Relaxed structures from a DFT study of As substituting for Si at the metastable form of the coincidence interface of Si-terminated NiSi2(111) with N-terminated TiN(111)

They can include metastable forms and reference structures, such as a clean host or a free molecule. Learned potentials proposed many of the starting structures, and made any amorphous part.

A periodic cell (AsN48Ni36Si71Ti36), relaxed in r2SCAN with the first 45 atoms held:
192
Lattice="9.52 3.2978 0 -7.616 6.5957 0 -0.0978 -0.2688 24.8727" pbc="T T T"
Ti 0.23 1.734 19.207
Ti 2.212 3.739 19.192
Ti -0.53 4.455 19.18
Ti 3.134 1.023 19.334
Ti -2.58 2.3 19.33
Ti -3.425 4.989 19.309
Ti -6.394 5.539 19.324
Ti 4.136 5.991 19.331
Ti 1.374 6.605 19.339
Ti 7.956 2.834 19.395
Ti 5.018 3.283 19.395
Ti -1.523 7.114 19.366
N 4.733 1.567 20.428
N 1.815 2.122 20.371
N -0.968 2.896 20.363
N 6.617 3.94 20.432
N 1.079 4.915 20.362
N 0.097 7.712 20.428
N 0.018 0.171 20.532
N 3.673 4.339 20.528
N -1.768 5.422 20.497
N -3.869 3.402 20.581
N -4.79 5.954 20.581
N 2.978 7.175 20.591
Si -5.063 4.414 21.464
Si 0.92 1.249 21.676
Si -1.271 4.122 21.666
Si 2.285 4.577 21.665
Si 6.45 4.294 22.107
Si 0.495 7.688 22.103
Si -3.096 7.839 22.106
Ni -3.22 3.271 22.644
Ni -4.995 6.576 22.648
Ni 2.54 6.683 22.647
Ni 0.652 3.313 22.863
Ni 8.339 3.252 22.881
Ni 4.474 3.402 22.885
Ni -1.339 6.583 22.905
Si -1.232 2.18 23.397
Si 2.574 2.246 23.407
Si 0.606 5.511 23.41
Si 6.363 2.216 23.459
Si -3.17 5.428 23.485
Si 4.391 5.565 23.486
Si 2.633 8.836 23.491
Si -3.1 3.57 0.074
Si -4.935 6.855 0.078
Si 2.656 6.923 0.079
Si 0.751 3.589 0.2
Si 4.525 3.632 0.217
Si 8.421 3.587 0.213
Si -1.185 6.837 0.23
Ni 2.664 2.437 0.928
Ni -1.195 2.5 0.914
Ni 6.461 2.491 0.921
Ni 0.779 5.819 0.933
Ni -3.087 5.736 0.982
Ni 4.529 5.825 0.982
Ni 2.702 9.083 0.986
Si 0.734 1.398 1.684
Si -1.142 4.686 1.681
Si 2.644 4.665 1.679
Si 6.443 4.699 1.691
Si -3.055 7.957 1.696
Si 0.767 8.001 1.703
Si -4.966 4.682 1.775
Si -1.172 2.493 3.24
Si 2.653 2.463 3.251
Si 6.462 2.493 3.258
Si -3.08 5.764 3.284
Si 0.754 5.803 3.255
Si 4.543 5.8 3.284
Si 2.672 9.078 3.289
Ni 0.724 1.397 4.007
Ni -1.145 4.693 4.002
Ni 2.637 4.657 3.997
Ni 6.458 4.694 4.018
Ni -3.051 7.966 4.024
Ni 0.753 8.004 4.039
Ni -4.967 4.677 4.122
Si -3.039 3.586 4.83
Si 0.735 3.579 4.815
Si 4.558 3.583 4.774
Si 8.355 3.602 4.833
Si -4.985 6.9 4.809
Si -1.142 6.883 4.805
Si 2.636 6.854 4.819
Si 2.633 4.65 6.346
Si 0.715 1.393 6.372
Si -4.979 4.674 6.432
Si -1.147 4.686 6.354
Si 6.467 4.697 6.365
Si -3.053 7.983 6.358
Si 0.754 7.99 6.384
Ni 4.568 3.586 7.049
Ni -3.026 3.592 7.14
Ni 0.717 3.578 7.12
Ni 2.63 6.813 7.113
Ni -4.992 6.912 7.097
Ni -1.128 6.875 7.104
Ni 8.343 3.604 7.154
Si 6.446 2.488 7.923
Si 2.662 2.552 7.943
Si -3.061 5.824 7.856
Si 4.568 5.762 7.903
Si 2.623 9.028 7.906
Si 0.727 5.736 8.006
Si -1.139 2.466 8.076
Si -5.084 7.029 9.45
Si 4.605 3.648 9.456
Si -2.992 3.69 9.511
Si 2.567 6.683 9.53
Si -1.168 6.872 9.486
Si 0.664 3.573 9.555
Si 8.294 3.574 9.637
Ni -3.167 5.954 10.081
Ni 0.677 1.366 10.211
Ni 6.436 2.44 10.16
Ni 2.695 2.749 10.208
Ni 4.665 5.787 10.168
Ni 2.508 8.852 10.157
Ni 0.584 5.717 10.282
Ni -1.334 2.577 10.415
Si -4.957 4.707 10.519
As 4.515 1.535 11.195
Si 6.491 4.435 11.323
Si -1.453 4.948 11.292
Si 0.497 7.834 11.261
Si 2.227 3.864 12.188
Si 0.26 1.701 12.273
Si -6.296 5.553 12.307
Si 4.217 6.103 12.288
N -1.831 5.384 12.987
N 0.128 7.739 13.012
N 0.151 0.087 13.115
N 4.713 1.643 13.111
N 1.801 2.31 13.101
N 6.628 3.942 13.055
N 3.69 4.527 13.052
N 1.082 4.876 13.138
N 2.998 7.22 13.089
N -0.862 2.651 13.228
N -4.876 6.046 13.231
N -3.924 3.257 13.253
Ti -0.272 6.046 14.109
Ti -3.166 6.564 14.144
Ti 6.349 2.174 14.163
Ti -2.239 3.79 14.178
Ti -1.357 1.067 14.343
Ti 3.54 2.72 14.341
Ti 0.601 3.359 14.423
Ti 5.407 4.881 14.37
Ti 2.508 5.56 14.439
Ti 1.546 8.27 14.367
Ti 1.647 0.621 14.482
Ti -5.028 4.434 14.493
N -1.558 7.138 15.447
N -0.652 4.436 15.513
N -3.436 4.953 15.542
N 3.244 1.092 15.568
N 0.303 1.66 15.604
N -2.556 2.192 15.559
N 7.912 2.747 15.558
N 5.087 3.264 15.558
N 2.248 3.86 15.582
N -6.354 5.529 15.628
N 4.12 6.047 15.632
N 1.25 6.639 15.555
Ti -1.902 5.506 16.727
Ti 0.01 0.007 16.838
Ti 4.773 1.637 16.793
Ti 1.93 2.214 16.817
Ti -0.962 2.745 16.788
Ti -3.816 3.286 16.826
Ti 6.646 3.835 16.831
Ti 3.821 4.419 16.835
Ti 0.958 4.995 16.784
Ti -4.718 6.054 16.827
Ti 0.028 7.715 16.797
Ti 2.864 7.192 16.857
N 1.584 0.552 18.038
N 0.634 3.318 17.964
N -2.218 3.889 18.013
N 2.564 5.506 18.037
N -0.286 6.102 18.032
N -1.325 1.119 18.053
N 6.354 2.201 18.113
N 3.533 2.702 18.051
N -5.063 4.413 18.08
N 5.393 4.931 18.087
N -3.129 6.6 18.064
N 1.574 8.277 18.088

A slab (AsN48Ni36Si71Ti36), relaxed in r2SCAN with the first 45 atoms held:
192
Lattice="9.52 3.2978 0 -7.616 6.5957 0 0 0 37.06" pbc="T T F"
Ti 0.23 1.734 12.432
Ti 2.212 3.739 12.417
Ti -0.53 4.455 12.404
Ti -3.425 4.989 12.533
Ti -6.394 5.539 12.548
Ti -2.58 2.3 12.554
Ti 7.956 2.834 12.62
Ti 5.018 3.283 12.619
Ti 4.136 5.991 12.556
Ti 1.374 6.605 12.563
Ti -1.523 7.114 12.591
Ti -4.482 7.619 12.559
N 1.815 2.122 13.595
N -0.968 2.896 13.588
N 1.079 4.915 13.586
N 6.617 3.94 13.657
N -1.768 5.422 13.721
N 0.097 7.712 13.653
N -2.883 8.163 13.653
N 0.018 0.171 13.757
N -3.869 3.402 13.806
N 3.673 4.339 13.753
N -4.79 5.954 13.805
N 2.978 7.175 13.816
Si -5.063 4.414 14.689
Si 0.92 1.249 14.901
Si -1.271 4.122 14.89
Si 2.285 4.577 14.89
Si 6.45 4.294 15.331
Si 0.495 7.688 15.328
Si -3.096 7.839 15.33
Ni -3.22 3.271 15.869
Ni -4.995 6.576 15.873
Ni 2.54 6.683 15.871
Ni 0.652 3.313 16.087
Ni 8.339 3.252 16.106
Ni 4.474 3.402 16.109
Ni -1.339 6.583 16.13
Si -1.232 2.18 16.622
Si 2.574 2.246 16.631
Si 0.606 5.511 16.635
Si 6.363 2.216 16.683
Si -3.17 5.428 16.709
Si 4.391 5.565 16.71
Si 2.633 8.836 16.715
N 0.004 0.007 6.516
N 4.776 1.659 6.526
N 1.918 2.204 6.501
N -0.951 2.757 6.5
N -3.806 3.308 6.519
N 6.666 3.854 6.528
N 3.822 4.407 6.516
N 0.964 4.966 6.5
N -1.897 5.514 6.512
N -4.75 6.053 6.518
N 2.866 7.162 6.52
N 0.007 7.715 6.527
Ti 1.592 0.561 7.322
Ti -1.262 1.108 7.331
Ti 3.501 2.761 7.33
Ti 0.643 3.31 7.298
Ti -2.212 3.861 7.318
Ti -5.069 4.409 7.335
Ti 5.408 4.957 7.342
Ti 2.549 5.506 7.322
Ti -0.311 6.06 7.326
Ti -3.167 6.612 7.337
Ti 1.592 8.252 7.342
Ti 6.355 2.21 7.362
N 0.315 1.654 8.839
N 2.24 3.852 8.838
N -0.625 4.42 8.835
N -2.549 2.211 8.867
N 7.933 2.769 8.886
N 5.084 3.298 8.885
N -3.481 4.96 8.879
N -6.343 5.509 8.883
N 4.133 6.053 8.883
N 1.288 6.622 8.866
N -1.567 7.162 8.881
N -4.426 7.69 8.865
Ti 0.004 0.01 10.014
Ti 1.914 2.192 9.978
Ti -0.959 2.765 9.974
Ti -3.813 3.313 10.035
Ti 3.82 4.407 10.013
Ti 0.976 4.97 9.973
Ti -1.896 5.514 9.998
Ti -4.752 6.046 10.035
Ti 2.873 7.166 10.043
Ti 6.653 3.863 10.066
Ti 0.024 7.722 10.061
Ti -2.845 8.24 10.059
N 1.581 0.55 11.249
N 0.642 3.308 11.178
N -2.215 3.877 11.239
N 2.562 5.499 11.249
N 6.355 2.213 11.346
N 3.509 2.709 11.267
N -5.07 4.408 11.297
N 8.212 4.426 11.269
N 5.385 4.946 11.3
N -0.27 6.092 11.258
N -3.146 6.6 11.29
N 1.591 8.277 11.3
Si -3.193 3.298 18.178
Si -5.031 6.578 18.18
Si 2.564 6.651 18.181
Si 0.658 3.314 18.302
Si 8.323 3.32 18.313
Si 4.426 3.358 18.316
Si -1.275 6.565 18.33
Ni -1.287 2.232 19.024
Ni 2.565 2.16 19.034
Ni 6.362 2.222 19.014
Ni 0.686 5.543 19.034
Ni -3.179 5.468 19.078
Ni 4.433 5.55 19.08
Ni 2.595 8.813 19.089
Si 0.638 1.125 19.802
Si -1.238 4.418 19.791
Si 2.55 4.39 19.782
Si 6.348 4.427 19.793
Si -3.147 7.686 19.8
Si 0.662 7.727 19.805
Si -5.063 4.414 19.856
Si -1.255 2.227 21.359
Si 2.566 2.181 21.363
Si 6.365 2.224 21.357
Si -3.169 5.493 21.383
Si 0.665 5.526 21.36
Si 4.455 5.523 21.383
Si 2.567 8.808 21.395
Ni 0.637 1.12 22.147
Ni -1.236 4.433 22.119
Ni 2.554 4.374 22.101
Ni 6.371 4.428 22.124
Ni -3.132 7.693 22.134
Ni 0.639 7.727 22.143
Ni -5.065 4.408 22.191
Si -3.138 3.327 22.919
Si 0.641 3.316 22.929
Si 4.476 3.306 22.886
Si 8.257 3.321 22.943
Si -5.054 6.621 22.912
Si 2.537 6.586 22.878
Si -1.241 6.611 22.96
Si 0.64 1.126 24.511
Si -5.071 4.421 24.5
Si -1.253 4.431 24.487
Si 2.548 4.377 24.452
Si 6.394 4.431 24.477
Si -3.126 7.703 24.49
Si 0.633 7.718 24.496
Ni 2.517 6.56 25.146
Ni -3.147 3.342 25.215
Ni 0.624 3.324 25.241
Ni 4.505 3.31 25.166
Ni -5.046 6.633 25.208
Ni 8.261 3.327 25.274
Ni -1.242 6.61 25.292
Si 4.453 5.516 25.946
Si 2.561 8.774 25.92
Si 2.569 2.246 25.959
Si -1.266 2.228 26.088
Si 6.389 2.222 26.112
Si -3.174 5.537 26.094
Si 0.642 5.486 26.129
Si 4.564 3.342 27.547
Si 2.511 6.555 27.532
Si -3.195 3.363 27.606
Si 0.598 3.257 27.73
Si -1.232 6.614 27.714
Si -5.087 6.716 27.668
Si 8.378 3.362 27.806
Ni 2.662 2.388 28.138
Ni 2.632 8.672 28.098
Ni 4.417 5.527 28.16
Ni -1.374 2.275 28.332
Ni 6.404 2.231 28.407
Ni 0.669 5.505 28.437
Ni -3.203 5.552 28.375
Ni 0.795 1.061 29.023
Si -1.291 4.424 29.105
Si 6.292 4.462 29.194
Si 0.743 7.74 29.208
Si -3.2 7.774 29.162
Si -5.055 4.385 29.333
Si 2.591 4.47 29.327
Si 2.591 9.036 30.359
As 2.491 2.038 30.462
Si 4.503 5.489 30.542

A slab (AsN48Ni36Si71Ti36), relaxed in r2SCAN with the first 45 atoms held:
192
Lattice="9.52 3.2978 0 -7.616 6.5957 0 0 0 37.06" pbc="T T F"
Ti 0.23 1.734 12.432
Ti 2.212 3.739 12.417
Ti -0.53 4.455 12.404
Ti -3.425 4.989 12.533
Ti -6.394 5.539 12.548
Ti -2.58 2.3 12.554
Ti 7.956 2.834 12.62
Ti 5.018 3.283 12.619
Ti 4.136 5.991 12.556
Ti 1.374 6.605 12.563
Ti -1.523 7.114 12.591
Ti -4.482 7.619 12.559
N 1.815 2.122 13.595
N -0.968 2.896 13.588
N 1.079 4.915 13.586
N 6.617 3.94 13.657
N -1.768 5.422 13.721
N 0.097 7.712 13.653
N -2.883 8.163 13.653
N 0.018 0.171 13.757
N -3.869 3.402 13.806
N 3.673 4.339 13.753
N -4.79 5.954 13.805
N 2.978 7.175 13.816
Si -5.063 4.414 14.689
Si 0.92 1.249 14.901
Si -1.271 4.122 14.89
Si 2.285 4.577 14.89
Si 6.45 4.294 15.331
Si 0.495 7.688 15.328
Si -3.096 7.839 15.33
Ni -3.22 3.271 15.869
Ni -4.995 6.576 15.873
Ni 2.54 6.683 15.871
Ni 0.652 3.313 16.087
Ni 8.339 3.252 16.106
Ni 4.474 3.402 16.109
Ni -1.339 6.583 16.13
Si -1.232 2.18 16.622
Si 2.574 2.246 16.631
Si 0.606 5.511 16.635
Si 6.363 2.216 16.683
Si -3.17 5.428 16.709
Si 4.391 5.565 16.71
Si 2.633 8.836 16.715
N 0.004 0.007 6.516
N 4.776 1.659 6.526
N 1.918 2.203 6.501
N -0.952 2.756 6.5
N -3.806 3.308 6.519
N 6.666 3.853 6.528
N 3.822 4.407 6.516
N 0.963 4.965 6.5
N -1.897 5.513 6.512
N -4.75 6.053 6.518
N 2.866 7.161 6.52
N 0.007 7.715 6.527
Ti 1.592 0.561 7.322
Ti -1.262 1.108 7.331
Ti 3.501 2.76 7.33
Ti 0.643 3.309 7.298
Ti -2.212 3.861 7.318
Ti -5.069 4.408 7.335
Ti 5.407 4.957 7.342
Ti 2.549 5.505 7.323
Ti -0.311 6.059 7.326
Ti -3.167 6.612 7.337
Ti 1.592 8.252 7.343
Ti 6.355 2.21 7.362
N 0.315 1.654 8.839
N 2.24 3.851 8.839
N -0.625 4.419 8.835
N -2.549 2.211 8.867
N 7.932 2.768 8.886
N 5.084 3.298 8.886
N -3.481 4.96 8.879
N -6.343 5.509 8.884
N 4.133 6.053 8.883
N 1.288 6.622 8.866
N -1.567 7.162 8.881
N -4.426 7.69 8.865
Ti 0.003 0.009 10.014
Ti 1.914 2.192 9.978
Ti -0.959 2.765 9.974
Ti -3.813 3.312 10.035
Ti 3.82 4.407 10.013
Ti 0.975 4.97 9.973
Ti -1.896 5.514 9.998
Ti -4.752 6.046 10.036
Ti 2.873 7.166 10.043
Ti 6.653 3.863 10.066
Ti 0.024 7.722 10.062
Ti -2.845 8.24 10.06
N 1.581 0.55 11.249
N 0.642 3.307 11.178
N -2.216 3.877 11.239
N 2.562 5.499 11.249
N 6.355 2.213 11.346
N 3.509 2.708 11.268
N -5.07 4.408 11.297
N 8.212 4.426 11.269
N 5.385 4.946 11.3
N -0.27 6.092 11.259
N -3.146 6.6 11.29
N 1.592 8.277 11.301
Si -3.193 3.298 18.178
Si -5.03 6.579 18.181
Si 2.567 6.649 18.181
Si 0.657 3.313 18.302
Si 8.32 3.317 18.314
Si 4.426 3.358 18.317
Si -1.274 6.563 18.331
Ni -1.289 2.228 19.023
Ni 2.564 2.164 19.035
Ni 6.358 2.217 19.015
Ni 0.69 5.542 19.029
Ni -3.178 5.467 19.078
Ni 4.436 5.55 19.085
Ni 2.597 8.812 19.08
Si 0.639 1.122 19.798
Si -1.235 4.416 19.785
Si 2.552 4.393 19.788
Si 6.349 4.421 19.797
Si -3.152 7.684 19.804
Si 0.663 7.726 19.799
Si -5.064 4.415 19.856
Si -1.255 2.219 21.357
Si 2.564 2.186 21.366
Si 6.361 2.214 21.359
Si -3.166 5.491 21.383
Si 0.671 5.525 21.357
Si 4.46 5.523 21.389
Si 2.568 8.807 21.386
Ni 0.639 1.115 22.138
Ni -1.226 4.426 22.108
Ni 2.558 4.384 22.114
Ni 6.374 4.412 22.131
Ni -3.145 7.686 22.143
Ni 0.644 7.725 22.131
Ni -5.067 4.414 22.19
Si -3.137 3.323 22.893
Si 0.649 3.308 22.927
Si 4.471 3.301 22.895
Si -5.066 6.619 22.935
Si -1.239 6.609 22.94
Si 2.537 6.597 22.895
Si 8.268 3.311 22.95
Si 0.642 1.115 24.505
Si -5.077 4.423 24.498
Si -1.238 4.421 24.467
Si 2.548 4.384 24.465
Si 6.396 4.413 24.477
Si -3.148 7.698 24.494
Si 0.64 7.719 24.484
Ni -3.137 3.334 25.173
Ni 0.638 3.308 25.244
Ni 4.489 3.303 25.185
Ni -5.068 6.623 25.249
Ni 2.518 6.582 25.178
Ni 8.276 3.309 25.285
Ni -1.243 6.605 25.261
Si 4.466 5.521 25.911
Si 2.565 2.244 26.023
Si -3.168 5.516 26.049
Si 2.556 8.775 26.049
Si -1.263 2.221 26.066
Si 6.38 2.216 26.09
Si 0.644 5.48 26.091
Si -3.15 3.359 27.55
Si 4.543 3.358 27.56
Si -1.239 6.6 27.649
Si 2.518 6.551 27.552
Si 0.622 3.245 27.722
Si -5.093 6.702 27.659
Si 8.373 3.348 27.769
Ni 4.471 5.571 28.105
Ni 2.676 2.391 28.241
Ni -1.36 2.256 28.313
Ni -3.171 5.53 28.32
Ni 2.583 8.632 28.312
Ni 6.383 2.225 28.376
Ni 0.646 5.48 28.376
Ni 0.761 1.095 28.903
Si -1.29 4.407 29.077
Si -3.174 7.712 29.126
Si 0.632 7.667 29.072
Si 2.644 4.527 29.172
Si 6.298 4.456 29.167
Si -4.913 4.294 29.36
Si -6.191 6.1 30.34
Si 4.517 5.43 30.528
As 2.559 1.724 30.574

A slab (N48Ni36Si72Ti36), relaxed in r2SCAN with the first 45 atoms held:
192
Lattice="9.52 3.2978 0 -7.616 6.5957 0 0 0 37.06" pbc="T T F"
Ti 0.23 1.734 12.432
Ti 2.212 3.739 12.417
Ti -0.53 4.455 12.404
Ti -3.425 4.989 12.533
Ti -6.394 5.539 12.548
Ti -2.58 2.3 12.554
Ti 7.956 2.834 12.62
Ti 5.018 3.283 12.619
Ti 4.136 5.991 12.556
Ti 1.374 6.605 12.563
Ti -1.523 7.114 12.591
Ti -4.482 7.619 12.559
N 1.815 2.122 13.595
N -0.968 2.896 13.588
N 1.079 4.915 13.586
N 6.617 3.94 13.657
N -1.768 5.422 13.721
N 0.097 7.712 13.653
N -2.883 8.163 13.653
N 0.018 0.171 13.757
N -3.869 3.402 13.806
N 3.673 4.339 13.753
N -4.79 5.954 13.805
N 2.978 7.175 13.816
Si -5.063 4.414 14.689
Si 0.92 1.249 14.901
Si -1.271 4.122 14.89
Si 2.285 4.577 14.89
Si 6.45 4.294 15.331
Si 0.495 7.688 15.328
Si -3.096 7.839 15.33
Ni -3.22 3.271 15.869
Ni -4.995 6.576 15.873
Ni 2.54 6.683 15.871
Ni 0.652 3.313 16.087
Ni 8.339 3.252 16.106
Ni 4.474 3.402 16.109
Ni -1.339 6.583 16.13
Si -1.232 2.18 16.622
Si 2.574 2.246 16.631
Si 0.606 5.511 16.635
Si 6.363 2.216 16.683
Si -3.17 5.428 16.709
Si 4.391 5.565 16.71
Si 2.633 8.836 16.715
N 0.004 0.007 6.516
N 4.776 1.659 6.526
N 1.919 2.204 6.501
N -0.951 2.756 6.5
N -3.806 3.308 6.519
N 6.666 3.854 6.528
N 3.822 4.407 6.516
N 0.964 4.966 6.5
N -1.897 5.513 6.512
N -4.75 6.053 6.518
N 2.866 7.162 6.52
N 0.007 7.715 6.527
Ti 1.592 0.561 7.322
Ti -1.262 1.108 7.331
Ti 3.501 2.76 7.33
Ti 0.643 3.309 7.298
Ti -2.212 3.861 7.318
Ti -5.069 4.409 7.335
Ti 5.408 4.957 7.342
Ti 2.549 5.505 7.322
Ti -0.31 6.059 7.326
Ti -3.167 6.612 7.337
Ti 1.593 8.252 7.343
Ti 6.355 2.21 7.362
N 0.315 1.654 8.839
N 2.24 3.851 8.838
N -0.624 4.42 8.835
N -2.549 2.211 8.867
N 7.933 2.768 8.886
N 5.084 3.298 8.886
N -3.481 4.96 8.879
N -6.343 5.509 8.883
N 4.133 6.053 8.883
N 1.289 6.622 8.866
N -1.567 7.162 8.881
N -4.426 7.69 8.865
Ti 0.004 0.01 10.014
Ti 1.914 2.192 9.978
Ti -0.959 2.765 9.974
Ti -3.813 3.312 10.035
Ti 3.82 4.407 10.013
Ti 0.976 4.97 9.973
Ti -1.896 5.514 9.998
Ti -4.751 6.046 10.035
Ti 2.873 7.166 10.043
Ti 6.653 3.863 10.067
Ti 0.024 7.722 10.062
Ti -2.845 8.24 10.06
N 1.581 0.55 11.249
N 0.642 3.308 11.178
N -2.215 3.877 11.239
N 2.562 5.499 11.249
N 6.355 2.213 11.346
N 3.509 2.709 11.268
N -5.07 4.408 11.297
N 8.212 4.426 11.269
N 5.385 4.946 11.3
N -0.269 6.092 11.259
N -3.146 6.6 11.29
N 1.592 8.277 11.301
Si -3.194 3.296 18.176
Si -5.034 6.578 18.182
Si 2.565 6.647 18.182
Si 0.657 3.315 18.301
Si 8.32 3.317 18.314
Si 4.426 3.356 18.317
Si -1.275 6.564 18.33
Ni -1.288 2.232 19.018
Ni 2.563 2.163 19.035
Ni 6.36 2.219 19.016
Ni 0.685 5.543 19.034
Ni -3.181 5.463 19.072
Ni 4.436 5.545 19.083
Ni 2.592 8.808 19.087
Si 0.636 1.123 19.794
Si -1.239 4.417 19.788
Si 2.549 4.394 19.788
Si 6.353 4.423 19.798
Si -3.151 7.68 19.795
Si 0.659 7.724 19.811
Si -5.065 4.409 19.854
Si -1.251 2.225 21.352
Si 2.563 2.186 21.363
Si 6.365 2.218 21.36
Si -3.168 5.484 21.375
Si 0.667 5.526 21.362
Si 4.463 5.519 21.387
Si 2.561 8.8 21.392
Ni 0.637 1.115 22.13
Ni -1.234 4.428 22.117
Ni 2.556 4.385 22.116
Ni 6.388 4.422 22.135
Ni -3.141 7.68 22.125
Ni -5.067 4.403 22.183
Ni 0.634 7.72 22.156
Si -3.14 3.327 22.919
Si 0.642 3.308 22.919
Si 4.481 3.298 22.864
Si -5.066 6.612 22.905
Si 2.538 6.599 22.904
Si 8.273 3.311 22.961
Si -1.251 6.603 22.962
Si 0.632 1.115 24.493
Si -5.081 4.415 24.492
Si -1.248 4.419 24.482
Si 2.55 4.392 24.457
Si 6.416 4.424 24.483
Si -3.14 7.689 24.467
Si 0.63 7.707 24.511
Ni 4.518 3.296 25.134
Ni -3.146 3.346 25.221
Ni 0.631 3.307 25.232
Ni -5.072 6.619 25.199
Ni 2.52 6.586 25.194
Ni 8.289 3.304 25.303
Ni -1.268 6.594 25.306
Si 2.584 2.265 25.937
Si 4.46 5.5 25.905
Si -1.259 2.218 26.082
Si -3.194 5.526 26.114
Si 0.642 5.474 26.1
Si -1.215 8.799 26.09
Si 2.562 8.77 26.084
Si 4.599 3.297 27.491
Si -5.106 6.773 27.497
Si -3.191 3.373 27.61
Si 2.534 6.53 27.571
Si 0.62 3.234 27.731
Si -1.28 6.577 27.716
Si 8.417 3.333 27.832
Ni 2.71 2.405 28.137
Ni 4.458 5.443 28.093
Ni -1.371 2.262 28.329
Ni 0.641 5.466 28.383
Ni -3.294 5.585 28.437
Ni 2.651 8.616 28.372
Ni -1.193 8.785 28.378
Ni 0.826 1.107 28.837
Si -1.31 4.412 29.11
Si 0.682 7.659 29.082
Si 6.298 4.402 29.157
Si 2.6 4.463 29.238
Si -3.154 7.845 29.209
Si 4.484 7.375 29.314
Si -5.276 6.324 29.902
Si 2.586 2.134 30.497
Si 4.517 5.321 30.556
